Calculated properties

formula  symmetry  functional  reflectivity at 450 nm [%]  reflectivity at 550 nm [%]  reflectivity at 633 nm [%]  reflectivity at 650 nm [%]
SrSi (strontium silicide)  Pnma, no. 62  r2SCAN  37  42  43  41
Mo3P2 (molybdenum phosphide)  Pnma, no. 62  r2SCAN  54  52  53  53
Sr-Zn-Al compound Sr2ZnAl3  Pmm2, no. 25  r2SCAN  40  43  61  63
Y-Ga-Al compound YGa5Al  P4/mmm, no. 123  r2SCAN  67  76  78  79